According to r2SCAN on r2SCAN+rVV10 geometries, an antipolar o-Hf0.5Zr0.5O2 (011) film (Pbca, freestanding, 8 cation layers thick) (indexed with a = 10.0 Å, b = 5.2 Å, c = 5.1 Å, alternating Hf/Zr layers, coverage of 6 H2O per 73 Å² surface cell on each side) (remark: not checked against measurements) has an energy above the monoclinic bulk (space group P21/c), with H2O referenced to the free molecule at 0 K of -6.0 meV per cation and an E(parent bulk) − E(monoclinic P21/c bulk) of 40.9 meV per cation.